DFT results

| crystal | space group | case | theory | remark | result |
|---|---|---|---|---|---|
| ζ-V$_4$C$_3$ (10-11) | - | slab thickness = 10.0 Å | r²SCAN+D3(BJ)-ATM | - | density of states within about 0.2 eV of the Fermi level 0.533 states/eV per atom |
| monoclinic S3 Se2 Sn2 Ta1 Te1 | Cm, no. 8 | - | PET-OMAD-S (machine-learned potential) | doubtful: it includes the strain energy of another functional's geometry | formation energy -0.49 eV/atom |
| tetragonal As4 Ca2 Ni3 | P4mm, no. 99 | arsenic-site germanium (Ge$_{As}$) (5-fold site), site fraction 1/16 | HSE06 | doubtful: it includes the strain energy of another functional's geometry | substitution energy 0.51 eV |
| rhombohedral Al2 As5 B1 In2 | R3m, no. 160 | - | PBEsol | - | computed gap between filled and empty levels 0.000 eV |
| tetragonal Au2 Zr1 (110) | I4/mmm, no. 139 | slab thickness = 7.5 Å | LDA | - | density of states within about 0.2 eV of the Fermi level 0.652 states/eV per atom |
| tetragonal Al2 Ir1 Ru3 Ti2 | P4/mmm, no. 123 | neutral ruthenium antisite on the titanium site (Ru$_{Ti}$), cell size N$_{atoms}$ = 32 | HSE06 | - | density of states within about 0.4 eV of the Fermi level 0.266 states/eV per atom |
| NbMo3Se4Te4 | P3m1 | - | MS0 | - | density of states within about 0.4 eV of the Fermi level 0.331 states/eV per atom |
| tetragonal Ge1 Ni1 Pd1 | P4/nmm, no. 129 | neutral interstitial helium (He$_{i}$), 24-atom cell, μ$_i$ = μ$_i$(pure element) | r2SCAN | - | formation energy 3.31 eV |
| La4N2O3 | C2/m | (010) surface, 7.3 Å film | r2SCAN | - | electron affinity 1.35 eV |
| trigonal Cr4 Te8 V1 | P-3m1, no. 164 | tellurium-site antimony (Sb$_{Te}$) (4-fold site), site fraction 1/16 | HSE12s | - | net spin moment of the cell 27.98 μB; largest spin moment on one atom 3.527 μB |
| TlSe-type In$_{0.5}$Ga$_{0.5}$Te | - | gallium-site vanadium, site fraction 1/8 | r²SCAN+rVV10 | - | net spin moment of the cell 1.926 μB; largest spin moment on one atom 2.068 μB |
| Ti2PdSi2 | P4/mbm | - | MACE-MPA-0 (machine-learned potential) | - | shear modulus (Hill average) 70.59 GPa; Young's modulus (Hill average) 182.5 GPa; elastic constant C11 217.4 GPa; elastic constant C12 86.14 GPa; elastic constant C13 126.2 GPa; elastic constant C33 211.4 GPa |
| Ir2Ni3Cu3Al8 | P4mm | - | HSE06 | - | density of states within about 0.4 eV of the Fermi level 0.257 states/eV per atom |
| orthorhombic Al1 Au4 Mg1 Pd6 | Amm2, no. 38 | - | r²SCAN-L | doubtful: it includes the strain energy of another functional's geometry | energy of mixing from Pd3Au2Al and Pd3Au2Mg in the Cmmm structure -4.515 meV/atom |
| rhombohedral Ba1 Mn1 O3 | R3m, no. 160 | neutral manganese monovacancy (V$_{Mn}$) (site 3 of 3), cell size N$_{atoms}$ = 30 | r2SCAN | - | mean outward shift of the defect site's first shell of neighbours 0.176 Å; largest shift of a host atom 0.293 Å |
| tetragonal As2 Ni4 Y1 (001) | P4$_2$/mnm, no. 136 | slab thickness = 3.7 Å | HSE06 | - | density of states within about 0.2 eV of the Fermi level 0.439 states/eV per atom |
| hexagonal Pb8 Ru1 | P-62m, no. 189 | - | r2SCAN | - | computed band gap 0.00 eV |
| tetragonal Cu1 Rh2 Zr1 | P4/mmm, no. 123 | neutral rhodium monovacancy (V$_{Rh}$), 32-atom cell, μ$_i$ = μ$_i$(pure element) | PBEsol | - | formation energy 1.82 eV |
| orthorhombic Fe1 La2 Ru1 Si4 (010) | Amm2, no. 38 | slab thickness = 6.3 Å | MACE-MPA-0 (machine-learned potential) | - | surface energy 1.48 J/m2 |
| trigonal Br6 Ge1 Sc1 Tl1 | P312, no. 149 | - | HISS+SOC | - | computed smallest direct gap 4.074 eV |
| orthorhombic Cl5 Cs1 Pb2 | Immm, no. 71 | - | r2SCAN | - | lattice constant a 4.366 Å; lattice constant b 7.432 Å; lattice constant c 15.44 Å; density 4.802 g/cm³; mean distance to the nearest neighbour 2.980 Å; shortest distance between two atoms 2.788 Å |
| orthorhombic Al4 Co10 Ni1 Pt1 | Imm2, no. 44 | - | N12 | - | net magnetic moment 0.76 μB/atom |
| monoclinic Se1 Sn6 Te4 | C2, no. 5 | - | r2SCAN | - | volume 31.2 Å³/atom |
| rhombohedral C1 Ga1 Mo2 (11-20) | R3m, no. 160 | slab thickness = 7.5 Å | r2SCAN | - | work function 4.00 eV |
| Sn2TeS6 | P-31m | P substituting for S, 1 in 18 | r²SCAN+D3(BJ) | - | lattice constant a 6.411 Å; lattice constant c 5.914 Å; mean distance from the doped site to its 3 nearest neighbours 2.581 Å; change in volume per atom -1.265 % |
| Y5BSe4 | I4/m | Sc substituting for Y (next to 2 B and 4 Se), 1 in 15 | LDA | doubtful: it includes the strain energy of another functional's geometry | substitution energy 0.51 eV |
| monoclinic Ag4 Al5 | C2/m, no. 12 | silver-site palladium (Pd$_{Ag}$) (next to 5 Ag and 7 Al), site fraction 1/12 | r2SCAN | doubtful | substitution energy -1.74 eV |
| tetragonal Ag1 In1 Zr2 | I4/mmm, no. 139 | neutral silver monovacancy (V$_{Ag}$), 32-atom cell, μ$_i$ = μ$_i$(pure element) | r2SCAN | - | formation energy 1.74 eV |
| orthorhombic Sn2 Y1 Zn2 (001) | Cmcm, no. 63 | slab thickness = 6.5 Å | PBEsol | - | work function 4.17 eV |
| rhombohedral F6 Hg1 Rh1 | R-3, no. 148 | - | r²SCAN+rVV10 | - | largest spin moment on one atom 0.640 μB |
| Y4Co4Ga | C2/m | (010) surface, 4.0 Å film | HSE06 | doubtful | density of states within about 0.2 eV of the Fermi level 0.656 states/eV per atom |
| monoclinic La1 O7 Si2 Y1 | C2, no. 5 | - | BEEF-vdW | - | volume 14.1 Å³/atom |